DFT results

When a C atom (in a molecule with no bond to the surface; bonded to 2 H, C and Si) of intact adsorbed (3-aminopropyl)triethoxysilane on hydroxylated α-Al2O3(0001), with 15.3 bridging OH per nm² (coverage 0.73 per nm²) is calculated with r²SCAN ΔSCF on r²SCAN+rVV10 geometries (remark: not checked against measurements), the core-level C 1s binding-energy shift (relative to C bonded to 2 H, C and Si in gaseous APTES) is -0.47 eV, the initial-state part of the C 1s shift (relative to C bonded to 2 H, C and Si in gaseous APTES) is 0.30 eV and the final-state (screening) part of the C 1s shift (relative to C bonded to 2 H, C and Si in gaseous APTES) is -0.77 eV.
When the silicon-magnesium pair (Si_C–Mg_C) in cubic diamond (C) (charge 0, atom: C with 3 C at 1.52 to 1.54 Å and 1 Si at 1.82 Å, 1.8 Å from the defect) is calculated with PBEsol ΔSCF on r²SCAN geometries (remark: such values missed their lab check; one k-point can split like atoms by about 0.3 eV), the C 1s core-level shift relative to the perfect crystal is -1.52 eV.
We ran PBEsol ΔSCF on r²SCAN+rVV10 geometries on a C atom (bonded to 2 H, C and Zn, and to Hf of the surface) of intact adsorbed ZnEt2 on (001) facet of monoclinic-phase HfO2, fluorinated to 7.6 bridging F per nm² (θ = 0.95 nm⁻²) (remark: not checked against measurements; one of several forms of this termination; the surface is metastable, as it has a lower form) and found that its carbon 1s core-level binding energy shift relative to C with 2 H, C and Zn neighbours in gaseous diethylzinc is -0.21 eV.
We ran HSE06 ΔSCF on r²SCAN+rVV10 geometries on a C atom (in C5H13O2Si; bonded to 3 H and O; one of 2 alike) of the adsorbed product of the step O-H* + Si(nPr)(OMe)3 → O-Si(nPr)(OMe)2* + MeOH on OH-terminated α-cristobalite SiO2(101) bearing 4.9 single Si–OH groups per square nanometer (θ = 0.61 nm⁻²) (remark: not checked against measurements; the product may have lower forms) and found that its core-level C 1s binding-energy shift (relative to C bonded to 3 H and O in gaseous Si(nPr)(OMe)3, a mean over 3 such atoms) is 0.13 eV.
When a C atom (bonded to F, and to 3 Ru of the surface) of intact adsorbed CF on Ru(0001), with a quarter layer of O in hcp hollows (2×2) (coverage 0.99 per nm²) is calculated with r²SCAN ΔSCF on r²SCAN+rVV10 geometries (remark: not checked against measurements; at best metastable, as a reacted form is lower), the EB(C 1s) + Φ(adsorbate-free surface) − EB(C 1s of C bonded to 4 H in gas-phase CH4) is -0.70 eV, the C 1s binding-energy shift excluding final-state relaxation, with the pre-adsorption surface work function added (reference: C bonded to 4 H in gas-phase CH4) is 4.40 eV and the final-state (FS) term of the C 1s CLS (ref. C bound to 4 H in CH4 gas, adsorbate-free surface WF added) is -5.10 eV.
When a C atom (bonded to 3 H and N; C-N 1.48 Å; one of 2 alike) of intact adsorbed AlH3(NMe3) on Ir(111)-(2×2) with 0.25 ML of O in fcc sites (θ = 0.98 nm⁻²) is calculated with PBEsol ΔSCF on r²SCAN+rVV10 geometries (remark: not checked against measurements; at best metastable, as a reacted form is lower), the core-level C 1s binding-energy shift (relative to C bonded to 3 H and N in gaseous AlH3(NMe3), after adding the adsorbate-free surface's work function) is -1.51 eV.
We ran r²SCAN ΔSCF on r²SCAN+rVV10 geometries on a C atom (in CHO2; bonded to H and 2 O) of reacted HCOOH (split into CHO2 (on Ga) and H (on N)) on clean GaN(10-10) (θ = 1.01 nm⁻²) (remark: not checked against measurements; other products may be lower; less sure, as electrons probably drifted into a level that the hole pulls down) and found that its EB(C 1s) − EB(C 1s of gaseous HCOOH, site bonded to H and 2 O) is -2.19 eV and its final-state effect on the C 1s BE shift, referenced to C bonded to H and 2 O in the gas-phase HCOOH molecule is -2.94 eV.
We ran HSE06 ΔSCF on r²SCAN+rVV10 geometries on a C atom (in C9H24HfN3; bonded to 3 H and N; C-N 1.45 Å) of the adsorbed product of the step N-H* + Hf(NEtMe)4 → N-Hf(NEtMe)3* + HNEtMe on β-Si3N4(0001) slab terminated by 6.0 NH2 and 6.0 NH per square nanometer of surface (θ = 0.67 nm⁻²) (remark: not checked against measurements; the product may have lower forms) and found that its C 1s CLS referenced to C bonded to 3 H and N in free Hf(NMeEt)4, average of 4 like atoms is -1.30 eV.
When a C atom (in C2H6N; bonded to 3 H and N, and to La of the surface; C-N 1.45 Å, C-surface La 3.11 Å) of the adsorbed product of the step Hf(NMe2)4 → Hf(NMe2)3* + NMe2* on clean hexagonal La2O3(0001) (θ = 0.83 nm⁻²) is calculated with r²SCAN ΔSCF on r²SCAN+rVV10 geometries (remark: not checked against measurements; the product may have lower forms; a little less sure, as it converged slowly), the core-level C 1s binding-energy shift relative to C bonded to 3 H and N in gaseous Hf(NMe2)4, a mean over 8 such atoms is -0.62 eV and the ΔBE_final(C 1s) vs. gas-phase TDMAHf, C with 3 H and N neighbours, mean over 8 such atoms is -1.32 eV.
We ran r²SCAN ΔSCF on r²SCAN+rVV10 geometries on a C atom (bonded to 3 H and C; one of 2 alike) of intact adsorbed iPrOH on uncovered (110) face of tungsten (θ = 0.88 nm⁻²) (remark: not checked against measurements; the hole is probably overscreened in this small cell) and found that its core-level C 1s binding-energy shift (relative to C bonded to 3 H and C in gaseous iPrOH, a mean over 2 such atoms, after adding the adsorbate-free surface's work function) is -0.35 eV and its final-state (screening) part of the C 1s shift (relative to C bonded to 3 H and C in gaseous iPrOH, a mean over 2 such atoms, after adding the adsorbate-free surface's work function) is -1.86 eV.
When a C atom (bonded to 3 H and Al; C-Al 1.95 Å) of intact adsorbed AlMe2Cl on bare GaAs(110) (coverage 0.74 per nm²) is calculated with r²SCAN ΔSCF on r²SCAN+rVV10 geometries (remark: not checked against measurements), the C 1s photoelectron binding-energy shift ΔEb, taking C bonded to 3 H and Al in gaseous AlCl(CH3)2 as zero is -1.71 eV, the initial-state term of the C 1s core-level shift versus C with 3 H and Al neighbours in AlMe2Cl vapour is -0.26 eV and the final-state relaxation contribution to the C 1s BE shift with respect to the C atom bonded to 3 H and Al in the gas-phase dimethylaluminum chloride molecule is -1.45 eV.
When a C atom (bonded to 3 H and C; C-C 1.49 Å) of intact adsorbed acetylacetone (enol) on fluorinated anatase TiO2(101), with 5.2 terminal F and 5.2 bridging F per nm² (coverage 0.86 per nm²) is calculated with HSE06 ΔSCF on r²SCAN+rVV10 geometries (remark: not checked against measurements; a bond of the surface opens), the shift in carbon 1s binding energy from that of carbon bonded to 3 H and one C and lying 1.50 Å from its heavy neighbour in gaseous acetylacetone (Hacac) is 0.77 eV.
When a C atom (in C2H7GaNO; bonded to 3 H and N; one of 2 alike) of the adsorbed product of the step O-Ga(NMe2)2* + H2O → O-Ga(NMe2)(OH)* + HNMe2 (earlier: Ga(NMe2)3 monomer binds at O-H and loses NMe2 as HNMe2) on hydroxylated w-ZnO(0001) with a bridging OH coverage of 5.6 nm⁻² (θ = 0.92 nm⁻²) is calculated with PBEsol ΔSCF on r²SCAN+rVV10 geometries (remark: not checked against measurements; the slab has an unscreened polarization field; the product may have lower forms), the core-level C 1s binding-energy shift (relative to C bonded to 3 H and N in gaseous Ga(NMe2)3) is -2.26 eV.
When a C atom (in C2H6N; bonded to 3 H and N; C-N 1.45 Å) of reacted HfCp(NMe2)3 (split into C9H17HfN2 (on Al and N) and C2H6N (on Al)) on clean AlN(10-10) (θ = 0.59 nm⁻²) is calculated with PBEsol ΔSCF on r²SCAN+rVV10 geometries (remark: not checked against measurements; other products may be lower), the C 1s binding energy shift vs. C bound to 3 H and N in HfCp(NMe2)3 vapor is -0.80 eV.
When a C atom (in C6H18N3Ti; bonded to 3 H and N; C-N 1.48 Å) of the adsorbed product of the step Ti(NMe2)4 → Ti(NMe2)3* + NMe2* on clean (100) surface of silicon with p(2×2) ordering of buckled dimers (θ = 0.85 nm⁻²) is calculated with HSE06 ΔSCF on r²SCAN+rVV10 geometries (remark: not checked against measurements; the product may have lower forms), the carbon 1s core-level binding-energy shift relative to C bonded to 3 H and N in gaseous Ti[N(CH3)2]4, mean of 8 atoms of this kind is 0.44 eV.
When a C atom (bonded to 3 Si at 1.77 to 1.78 Å; 2.1 Å from the defect's centre; 2.0 Å into the 4H-SiC from the interface) at a Si vacancy (charge -3; spin moment 1 μB; 3.8 Å into the 4H-SiC from the interface) in a stack of SiO2 on 4H-SiC(11-20) is calculated with PBEsol ΔSCF on HSE06 geometries (remark: atoms' shifts narrowly missed their lab check; one small model of the interface; the mean of any spin-split line), the C 1s core-level shift relative to the same atom in the defect-free structure is -2.92 eV.
When a C atom (bonded to 2 H, C and Ga; C-C 1.53 Å, C-Ga 2.05 Å; one of 2 alike) of intact adsorbed GaEt3 on bare Co(0001) (coverage 1.19 per nm²) is calculated with PBEsol ΔSCF on r²SCAN+rVV10 geometries (remark: not checked against measurements; at best metastable, as a reacted form is lower), the core-level C 1s binding-energy shift (relative to C bonded to 2 H, C and Ga in gaseous GaEt3, after adding the adsorbate-free surface's work function) is -1.23 eV.
We ran HSE06 ΔSCF on r²SCAN+rVV10 geometries on a C atom (bonded to 3 H and N; one of 8 alike) of intact adsorbed Hf(NMe2)4 on clean (100) surface of germanium with p(2×2) ordering of buckled dimers (θ = 0.78 nm⁻²) (remark: not checked against measurements) and found that its core-level C 1s binding-energy shift relative to C bonded to 3 H and N in gaseous Hf(NMe2)4, a mean over 8 such atoms is -0.07 eV.
We ran PBEsol ΔSCF on r²SCAN+rVV10 geometries on a C atom (in C5H9O2; bonded to 3 H and C; one of 2 alike) of reacted acetylacetone (enol) (turned into C5H9O2 (with H from the slab, on Si)) on H-terminated Si0.5Ge0.5(100)-(2×1) (one H per dimer atom) (θ = 0.82 nm⁻²) (remark: not checked against measurements; one random arrangement of the alloy; other products may be lower) and found that its core-level shift of C 1s with respect to the C bonded to 3 H and C in gaseous acetylacetone, averaged over 2 such atoms is -1.82 eV.
When a C atom (in C2H6N; bonded to 3 H and N; C-N 1.43 Å) of the adsorbed product of the step Hf(NMe2)3* → Hf(NMe2)2* + NMe2* (earlier: Hf(NMe2)4 dissociates at its bond to NMe2) on bare monoclinic ZrO2(-111) (coverage 0.75 per nm²) is calculated with PBEsol ΔSCF on r²SCAN+rVV10 geometries (remark: not checked against measurements; the product may have lower forms), the core-level C 1s binding-energy shift relative to C bonded to 3 H and N in gaseous Hf(NMe2)4, a mean over 8 such atoms is 0.14 eV.
We ran RPBE ΔSCF on r²SCAN+rVV10 geometries on a C atom (bonded to 3 F and C; one of 2 alike) of intact adsorbed hexafluoroacetylacetone (enol) on uncovered (111) face of copper (θ = 1.14 nm⁻²) (remark: not checked against measurements) and found that its core-level C 1s binding-energy shift (relative to C bonded to 3 F and C in gaseous Hhfac, a mean over 2 such atoms, after adding the adsorbate-free surface's work function) is -2.87 eV.
When a C atom (in a molecule with no bond to the surface; bonded to H, 2 C and Ru; one of 8 alike) of intact adsorbed Ru(EtCp)2 on a-InGaZnO4 functionalized with OH at 6.9 groups/nm² (θ = 0.86 nm⁻²) is calculated with r²SCAN ΔSCF on r²SCAN+rVV10 geometries (remark: not checked against measurements; one small patch, and a learned potential made the glass; the surface is metastable, as it has a lower form), the core-level C 1s binding-energy shift (relative to C bonded to H, 2 C and Ru in gaseous Ru(EtCp)2, a mean over 8 such atoms) is -0.57 eV, the initial-state part of the C 1s shift (relative to C bonded to H, 2 C and Ru in gaseous Ru(EtCp)2, a mean over 8 such atoms) is 0.40 eV and the final-state (screening) part of the C 1s shift (relative to C bonded to H, 2 C and Ru in gaseous Ru(EtCp)2, a mean over 8 such atoms) is -0.97 eV.